Relaxed structures from a DFT study of F on O's site next to a vacancy of Ge in GeO2 (P3121)

They can include metastable forms, forms that only their symmetry keeps from distorting, and reference structures, such as a clean host or a free molecule. Many lattices were held, and may come from another functional. Learned potentials proposed many of the starting structures, and made any amorphous part.

A supercell with the defect (1 F, 41 Ge and 83 O atoms, charge -3), relaxed in r2SCAN:
125
Lattice="-2.4936 4.3191 -11.3491 12.4682 -4.3191 0 -9.9746 -8.6383 0" pbc="T T T"
Ge -3.599 2.26 -11.314
Ge -0.99 -2.189 -11.215
O 0.112 -3.746 -10.978
O -3.989 -4.749 -10.928
O -1.748 -0.538 -10.904
O -9.209 -4.712 -10.814
O 8.227 -0.511 -10.822
O 3.286 -0.399 -10.8
O -6.355 -0.375 -10.53
O -6.322 -3.186 -10.162
O -3.65 -7.308 -10.056
F 1.257 -7.317 -9.957
O 3.713 -3.058 -9.999
O 1.229 1.318 -9.99
O -3.726 1.228 -9.922
Ge -5.161 -4.364 -9.661
Ge -10.222 -4.314 -9.457
O -1.611 -2.719 -9.531
Ge -2.708 -0.154 -9.514
Ge 7.244 -0.025 -9.46
Ge 4.809 -4.321 -9.447
Ge -0.456 -4.062 -9.361
Ge 2.244 0.003 -9.448
O -6.156 -5.725 -9.127
O -1.224 -5.609 -9.015
O -1.366 3.07 -8.969
O 3.724 -5.605 -8.941
O 1.204 -1.304 -8.938
O 6.098 -1.217 -8.89
O -3.881 -1.236 -8.797
O -4.29 -3.97 -8.173
O -1.711 -8.226 -8.095
O -9.259 -3.885 -8.061
O -1.682 0.344 -8.146
O 0.72 -3.886 -8.037
O 3.21 0.425 -8.04
O 5.51 -3.787 -7.912
Ge -1.093 -6.658 -7.622
Ge -6.086 -6.646 -7.646
Ge 3.844 -6.648 -7.559
Ge -3.642 -2.457 -7.582
Ge -1.178 1.928 -7.64
Ge 1.325 -2.328 -7.505
Ge 6.15 -2.238 -7.448
O 0.518 1.847 -7.217
O -4.441 -6.909 -7.115
O 0.545 -6.931 -7.074
O -6.979 -2.597 -7.035
O 7.832 -2.508 -7.021
O -2.063 -2.839 -6.921
O 2.946 -2.429 -6.889
O -6.958 -5.903 -6.312
O -1.944 -5.987 -6.235
O 2.997 -5.97 -6.178
O -4.468 -1.828 -6.15
O 10.439 -1.787 -6.225
O 0.392 -1.657 -6.182
O 5.352 -1.465 -6.089
Ge -8.615 -6.183 -5.799
Ge 1.353 -6.262 -5.66
Ge -3.596 -6.248 -5.726
Ge 8.781 -1.923 -5.675
Ge 6.342 -6.277 -5.642
Ge -1.219 -2.018 -5.629
Ge 3.699 -1.672 -5.459
O 3.26 -8.943 -5.238
O -4.229 -4.708 -5.186
O 0.674 -4.731 -5.156
O -1.915 -0.466 -5.235
O -1.709 -8.99 -5.13
O 5.806 -4.689 -5.136
O 3.013 -0.217 -4.852
O -8.967 -7.265 -4.497
O -3.763 -7.34 -4.381
O 1.199 -7.345 -4.293
O -6.305 -3.057 -4.279
O 8.593 -3.03 -4.321
O -1.301 -3.027 -4.195
O 3.709 -2.943 -4.231
Ge 2.274 -8.646 -3.799
Ge -5.247 -4.361 -3.787
Ge 9.617 -4.353 -3.817
Ge 4.764 -4.252 -3.784
Ge -2.701 -8.563 -3.722
Ge -0.262 -4.357 -3.71
O 3.772 -5.618 -3.354
Ge 1.875 0.319 -3.367
O 1.299 -10.005 -3.304
O -6.211 -5.724 -3.279
O 8.605 -5.68 -3.273
O 6.251 -1.277 -3.268
O -1.255 -5.672 -3.159
O 1.118 -1.284 -3.206
O 3.284 -8.188 -2.451
O 10.654 -4.008 -2.472
O -1.576 -8.284 -2.425
O -4.242 -3.964 -2.394
O 0.829 -3.949 -2.411
O 5.781 -3.882 -2.392
O -6.697 -8.231 -2.272
Ge 1.665 -11.229 -2.062
O -9.161 -7.439 -1.951
Ge -5.759 -6.806 -1.929
Ge 3.81 -6.612 -1.892
Ge -3.615 -2.411 -1.885
Ge 1.384 -2.381 -1.879
Ge 6.433 -2.337 -1.885
O -4.026 -7.157 -1.753
Ge -1.125 -6.726 -1.722
O 5.48 -6.876 -1.396
O -1.956 -2.659 -1.387
O 3.062 -2.562 -1.41
O 8.101 -2.611 -1.43
O 0.509 -7.076 -1.23
O 2.92 -5.722 -0.691
O 0.82 -10.595 -0.614
O -4.409 -10.326 -0.501
O 8.014 -6.062 -0.496
O -5.72 -6.033 -0.354
O -2.056 -6.044 -0.422
O 0.558 -1.817 -0.436
Ge -0.861 -10.623 -0.127
Ge -3.849 -6.267 -0.113
Ge 6.345 -6.284 -0.001
Ge 3.899 -1.924 -0.017
